{"formula": "gaseous WO2H(OiPr)", "case": "name: hydrido(isopropoxo)dioxotungsten", "xc": "B2GP-PLYP-D3(BJ)//ωB97X-D3(BJ)", "remark": "not checked against measurements", "IP_ad [eV]": 10.41, "EA_vert [eV]": 0.14, "electron affinity E(optimized neutral) − E(optimized anion) [eV]": 0.96, "vertical detachment energy (VDE) of the anion [eV]": 1.87}
{"formula": "gaseous CBrI2", "case": "name: bromodiiodomethyl radical", "xc": "ωB97M-V//ωB97X-D3(BJ)", "IP_ad [eV]": 7.60}
{"formula": "gaseous IrFCl3", "case": "name: trichlorofluoroiridium", "xc": "CCSD(T)//ωB97X-D3(BJ)", "remark": "not checked against measurements", "IP_ad [eV]": 9.99, "EA_vert [eV]": 4.35, "electron affinity E(optimized neutral) − E(optimized anion) [eV]": 4.54, "vertical detachment energy (VDE) of the anion [eV]": 4.67}
{"formula": "gaseous SnCl3(OiPr)", "case": "name: trichloro(isopropoxo)tin", "xc": "B2GP-PLYP-D3(BJ)//ωB97X-D3(BJ)", "remark": "not checked against measurements; the ion is at best metastable", "IP_ad [eV]": 9.73}
{"formula": "gaseous MoOClI", "case": "name: chloroiodooxomolybdenum", "xc": "ωB97M-V//ωB97X-D3(BJ)", "remark": "not checked against measurements", "IP_ad [eV]": 9.08, "electron affinity E(optimized neutral) − E(optimized anion) [eV]": 2.35}
{"formula": "gaseous Si(CH2SiMe3)F2", "case": "name: difluoro(trimethylsilylmethyl)silicon", "xc": "ωB97M-V//ωB97X-D3(BJ)", "remark": "not checked against measurements", "first adiabatic ionization energy (cation relaxes to a rearranged structure) [eV]": 5.38}
{"formula": "gaseous Re(NMe2)", "case": "name: (dimethylamido)rhenium", "xc": "CCSD(T)//ωB97X-D3(BJ)", "remark": "not checked against measurements; a ground state's spin is unsure", "IP_ad [eV]": 6.81}
{"formula": "gaseous Si(CF3)4", "case": "name: tetrakis(trifluoromethyl)silane", "xc": "PBE0-D3(BJ)//ωB97X-D3(BJ)", "remark": "not checked against measurements; the ion is at best metastable", "IP_ad [eV]": 11.37}
{"formula": "gaseous PHBr2", "case": "name: dibromophosphine", "xc": "B2GP-PLYP-D3(BJ)//ωB97X-D3(BJ)", "remark": "not checked against measurements", "IP_ad [eV]": 9.29, "EA_vert [eV]": 0.07, "electron affinity E(optimized neutral) − E(optimized anion) [eV]": 1.63, "vertical detachment energy (VDE) of the anion [eV]": 3.69}
{"formula": "gaseous NH2CHCH2NH2", "xc": "ωB97M-V//ωB97X-D3(BJ)", "remark": "not checked against measurements", "IP_ad [eV]": 5.37}
{"formula": "gaseous C2H5", "case": "name: ethyl radical", "xc": "B2GP-PLYP-D3(BJ)//ωB97X-D3(BJ)", "IP_ad [eV]": 8.09}
{"formula": "gaseous SiBr2I", "case": "name: dibromoiodosilyl radical", "xc": "ωB97M-V//ωB97X-D3(BJ)", "IP_ad [eV]": 7.42}
{"formula": "gaseous AsF2Br", "case": "name: bromodifluoroarsine", "xc": "B2GP-PLYP-D3(BJ)//ωB97X-D3(BJ)", "remark": "not checked against measurements", "IP_ad [eV]": 11.02, "electron affinity E(optimized neutral) − E(optimized anion) [eV]": 1.41, "vertical detachment energy (VDE) of the anion [eV]": 3.53}
{"formula": "gaseous Si2H3", "case": "name: disilenyl radical", "xc": "B2GP-PLYP-D3(BJ)//ωB97X-D3(BJ)", "IP_ad [eV]": 7.44, "electron affinity E(optimized neutral) − E(optimized anion) [eV]": 2.09}
{"formula": "gaseous Ti(tBu)Cl3", "case": "name: (tert-butyl)trichlorotitanium", "xc": "ωB97M-V//ωB97X-D3(BJ)", "remark": "not checked against measurements; the ion is at best metastable", "IP_ad [eV]": 8.55}
{"formula": "gaseous CoH2F", "case": "name: fluorodihydridocobalt", "xc": "B2GP-PLYP-D3(BJ)//ωB97X-D3(BJ)", "remark": "not checked against measurements; a ground state's spin is unsure; a species has a lower, rearranged form", "first adiabatic ionization energy (cation relaxes to a rearranged structure) [eV]": 7.14, "EA_vert [eV]": 1.27}
{"formula": "gaseous SiF(OiPr)", "case": "name: fluoro(isopropoxo)silicon", "xc": "ωB97M-V//ωB97X-D3(BJ)", "remark": "not checked against measurements", "IP_ad [eV]": 9.26}
{"formula": "gaseous Te(SH)", "case": "name: (sulfanyl)tellurium", "xc": "ωB97M-V//ωB97X-D3(BJ)", "remark": "not checked against measurements; a ground state's spin is unsure", "IP_ad [eV]": 8.54}
{"formula": "gaseous SiF(NiPr2)", "case": "name: (diisopropylamido)fluorosilicon", "xc": "ωB97M-V//ωB97X-D3(BJ)", "remark": "not checked against measurements", "IP_ad [eV]": 8.29}
{"formula": "gaseous RhOBr", "case": "name: bromooxorhodium", "xc": "B2GP-PLYP-D3(BJ)//ωB97X-D3(BJ)", "remark": "not checked against measurements; a ground state's spin is unsure", "IP_ad [eV]": 9.79}
{"formula": "gaseous Et2O", "case": "name: diethyl ether", "xc": "r2SCAN-D4//ωB97X-D3(BJ)", "IP_ad [eV]": 9.01}
{"formula": "gaseous NBr3", "case": "name: nitrogen tribromide", "xc": "PBE0-D3(BJ)//ωB97X-D3(BJ)", "remark": "not checked against measurements", "IP_ad [eV]": 8.89, "EA_vert [eV]": 1.80, "electron affinity E(optimized neutral) − E(optimized anion) [eV]": 2.60, "vertical detachment energy (VDE) of the anion [eV]": 3.39}
{"formula": "gaseous BCl3(PH3)", "case": "name: trichloro(phosphine)boron", "xc": "CCSD(T)//ωB97X-D3(BJ)", "remark": "not checked against measurements; DFT may falsely share the charge between the ion's pieces", "adiabatic ionization energy (AIE) with the cation as a loose complex of fragments [eV]": 9.55}
{"formula": "gaseous GaMe2(nPr)", "case": "name: dimethyl(propyl)gallium", "xc": "ωB97M-V//ωB97X-D3(BJ)", "remark": "not checked against measurements", "IP_ad [eV]": 8.04}
{"formula": "gaseous MnBr(CO)5", "case": "name: bromopentacarbonylmanganese", "xc": "ωB97M-V//ωB97X-D3(BJ)", "remark": "not checked against measurements; the double hybrid and the other functionals disagree; a ground state's spin is unsure", "IP_ad [eV]": 8.25}
{"formula": "gaseous AlCl2(NHtBu)", "case": "name: (tert-butylamido)dichloroaluminium", "xc": "PBE0-D3(BJ)//ωB97X-D3(BJ)", "remark": "not checked against measurements", "IP_ad [eV]": 8.45, "electron affinity E(optimized neutral) − E(optimized anion) [eV]": 0.80, "vertical detachment energy (VDE) of the anion [eV]": 2.07}
{"formula": "gaseous BMe2(NMe2)", "case": "name: (dimethylamino)dimethylborane", "xc": "B2GP-PLYP-D3(BJ)//ωB97X-D3(BJ)", "remark": "not checked against measurements", "IP_ad [eV]": 8.37}
{"formula": "gaseous Cu(OMe)2", "case": "name: dimethoxocopper", "xc": "CCSD(T)//ωB97X-D3(BJ)", "remark": "not checked against measurements; a ground state's spin is unsure", "IP_ad [eV]": 8.84}
{"formula": "gaseous AlMeI", "case": "name: iodo(methyl)aluminium", "xc": "ωB97M-V//ωB97X-D3(BJ)", "IP_ad [eV]": 6.61}
{"formula": "gaseous ZrO", "case": "name: zirconium monoxide", "xc": "B2GP-PLYP-D3(BJ)//ωB97X-D3(BJ)", "remark": "this method's mean absolute error is over its lab check's limit; a ground state's spin is unsure", "IP_ad [eV]": 6.76}
{"formula": "gaseous SiHFBr", "case": "name: bromofluorosilyl radical", "xc": "PBE0-D3(BJ)//ωB97X-D3(BJ)", "IP_ad [eV]": 8.02}
{"formula": "gaseous Si2H5Cl", "case": "name: chlorodisilane", "xc": "r2SCAN-D4//ωB97X-D3(BJ)", "IP_ad [eV]": 9.35}